| Formula | Symmetry | Functional | Result |
|---|---|---|---|
| C$_2$H$_6$O$_6$S$_2$Zn | Cc, #9 | r2SCAN+rVV10 | electron effective mass in a direction tilted 10 degrees from the a axis 0.94 m_e; conduction-band effective mass along b 1.0 m_e; electron effective mass at 10° from the normal to the ab plane 4.0 m_e |
| ErInMgS$_4$ | Imma, #74 | r2SCAN | a-axis electron effective mass 0.20 m_e; c-axis electron effective mass 0.23 m_e; conduction-band effective mass along b 0.25 m_e |
| O$_8$ScV$_2$Y | I$\bar{4}$m2, #119 | r2SCAN | in-plane (ab) electron effective mass 1.4 m_e; c-axis electron effective mass 0.97 m_e |
| trigonal Rb₂LiRhBr₆ | P3̄m1 | r2SCAN+rVV10 | in-plane (ab) electron effective mass 0.80 m_e; c-axis electron effective mass 10 m_e |
| AgAs$_3$H$_2$O$_9$ | P$\bar{1}$, #2 | r2SCAN | electron mass 15° off the [10$\bar{1}$] direction 0.38 m_e; conduction-band effective mass at 8° to the b direction 0.46 m_e; electron effective mass at 21° from the normal to the ab plane 0.49 m_e |
| Br$_2$CsFHg | P2$_1$/m, #11 | r2SCAN+rVV10 | conduction-band effective mass along b 0.38 m_e; effective electron mass m*$_e$ (∥ [101]) 0.46 m_e; electron mass 6° off the [10$\bar{1}$] direction 0.72 m_e |
| AgCl$_6$HfNa | P$\bar{3}$1c, #163 | r2SCAN+rVV10 | in-plane (ab) electron effective mass 2.9 m_e |
| BrCu$_3$S$_3$Te | R3m, #160 | r2SCAN | in-plane (ab) electron effective mass 0.91 m_e; c-axis electron effective mass 0.74 m_e |
| Ga$_2$SeSi | I$\bar{4}$2d, #122 | r2SCAN | in-plane (ab) electron effective mass 0.25 m_e; c-axis electron effective mass 0.21 m_e |
| Cs$_2$Nb$_2$O$_7$Ra | C2/m, #12 | r2SCAN | a-axis electron effective mass 0.55 m_e; conduction-band effective mass along b 0.94 m_e |
| Mg$_4$O$_9$V$_2$ | P$\bar{3}$c1, #165 | r2SCAN | in-plane (ab) electron effective mass 10 m_e; c-axis electron effective mass 2.7 m_e |
| B$_2$H$_8$Yb | P4$_2$/m, #84 | r2SCAN | in-plane (ab) electron effective mass 0.82 m_e; c-axis electron effective mass 0.49 m_e |
| K$_2$O$_6$Se$_2$Zn | R$\bar{3}$m, #166 | r2SCAN | in-plane (ab) electron effective mass 0.62 m_e; c-axis electron effective mass 2.6 m_e |
| Cl$_9$Cu$_2$Rb$_3$Sr | P$\bar{3}$m1, #164 | r2SCAN+rVV10 | in-plane (ab) electron effective mass 1.8 m_e; c-axis electron effective mass 13 m_e |
| NpO$_6$ScZr | P4$_2$nm, #102 | r2SCAN | in-plane (ab) electron effective mass 8.8 m_e; c-axis electron effective mass 2.5 m_e |
| Nd3CuSnSe7 | P63 | r2SCAN+rVV10 | in-plane (ab) electron effective mass 1.2 m_e; c-axis electron effective mass 0.44 m_e |